{"compound": "CrB2O3F2", "space_group": "Cm, #8", "method": "r²SCAN+rVV10", "max. atomic moment [μB]": 3.08, "μ_0M_s [T]": 0.00, "energy advantage of parallel spin alignment over the best alternative arrangement [meV per magnetic atom]": -2}
{"compound": "Fe2BaRaO5", "space_group": "Immm, #71", "method": "r²SCAN", "max. atomic moment [μB]": 3.52, "μ_0M_s [T]": 0.00, "energy advantage of parallel spin alignment over the best alternative arrangement [meV per magnetic atom]": -309}
{"compound": "CrOsO4", "space_group": "P-421m", "method": "r²SCAN+U", "max. atomic moment [μB]": 2.34, "μ_0M_s [T]": 0.00, "absolute value of the spin polarization at EF [%]": 0.0}
{"compound": "PtCo2", "space_group": "Immm, #71", "method": "r²SCAN", "max. atomic moment [μB]": 2.09, "μ_0M_s [T]": 1.35, "absolute value of the spin polarization at EF [%]": 72, "energy advantage of parallel spin alignment over the best alternative arrangement [meV per magnetic atom]": 131}
{"compound": "MoLi2NaF6", "space_group": "R3, #146", "method": "r²SCAN+U", "remark": "the magnetic order is undecided", "max. atomic moment [μB]": 1.74, "μ_0M_s [T]": 0.31, "energy advantage of parallel spin alignment over the best alternative arrangement [meV per magnetic atom]": 0.0}
{"compound": "RbCrH4", "space_group": "R3m", "method": "r²SCAN", "max. atomic moment [μB]": 2.05, "μ_0M_s [T]": 0.00, "energy advantage of parallel spin alignment over the best alternative arrangement [meV per magnetic atom]": -230}
{"compound": "NpOsPt", "space_group": "Cm", "method": "GGA-PBE", "max. atomic moment [μB]": 3.67, "energy advantage of parallel spin alignment over the best alternative arrangement [meV per magnetic atom]": 14}
{"compound": "ZnEu2BaO5", "space_group": "Immm, #71", "method": "r²SCAN", "max. atomic moment [μB]": 5.96, "μ_0M_s [T]": 1.07, "energy advantage of parallel spin alignment over the best alternative arrangement [meV per magnetic atom]": 5}
{"compound": "PdMnK2F6", "space_group": "I4/mmm, #139", "method": "r²SCAN+U", "max. atomic moment [μB]": 4.09, "μ_0M_s [T]": 0.00, "energy advantage of parallel spin alignment over the best alternative arrangement [meV per magnetic atom]": -31}
{"compound": "Ga2MnNaO5", "space_group": "C2/m, #12", "method": "r²SCAN+U", "max. atomic moment [μB]": 3.29, "μ_0M_s [T]": 0.00, "energy advantage of parallel spin alignment over the best alternative arrangement [meV per magnetic atom]": -31}
{"compound": "CsCoFeF7", "space_group": "P4mm", "method": "r²SCAN+U", "max. atomic moment [μB]": 4.02, "μ_0M_s [T]": 0.00, "energy advantage of parallel spin alignment over the best alternative arrangement [meV per magnetic atom]": -152.9}
{"compound": "1T-vanadous chloride", "space_group": "P-3m1, #164", "method": "r²SCAN+rVV10", "max. atomic moment [μB]": 2.42, "μ_0M_s [T]": 0.00, "energy advantage of parallel spin alignment over the best alternative arrangement [meV per magnetic atom]": -57.2}
{"compound": "GdNi", "space_group": "Pm-3m", "observed": "GdNi (Cmcm): saturation moment per atom = 3.7 μB (bulk magnetization)", "method": "GGA-PBE", "max. atomic moment [μB]": 6.97, "μ_0M_s [T]": 0.00, "absolute value of the spin polarization at EF [%]": 0.0, "energy advantage of parallel spin alignment over the best alternative arrangement [meV per magnetic atom]": -4.4}
{"compound": "Li2FeSiO4", "space_group": "P21/m", "method": "r²SCAN+U", "max. atomic moment [μB]": 3.45, "μ_0M_s [T]": 0.00, "energy advantage of parallel spin alignment over the best alternative arrangement [meV per magnetic atom]": -3.7}
{"compound": "VCr2Si6", "space_group": "C222", "method": "r²SCAN", "max. atomic moment [μB]": 0.44, "μ_0M_s [T]": 0.11, "absolute value of the spin polarization at EF [%]": 81, "energy advantage of parallel spin alignment over the best alternative arrangement [meV per magnetic atom]": 4}
{"compound": "PbMn2O4", "space_group": "Ama2", "method": "r²SCAN+U+rVV10", "max. atomic moment [μB]": 3.26, "μ_0M_s [T]": 0.00, "energy advantage of parallel spin alignment over the best alternative arrangement [meV per magnetic atom]": -18}